DFT results

InGaSn2 (P4/mmm), Zn substituting for In, 1 in 8 by DFT-r2SCAN (remark: doubtful: the cells may differ in a second way, such as a distortion that only some of them made, so their differences needn't come from the stated change) => average distance from the impurity site to the 14 nearest atoms 3.423 Å, atomic volume change ΔΩ/Ω$_{0}$ -1.064 %